DFT results

PET-MAD-S 1.6 (machine-learned potential) gives ordered W₀.₇₅Mo₀.₂₅O₃ (P4mm) (ε_biax = -0.75% in the (001) plane) a volume of 14 Å^3/atom.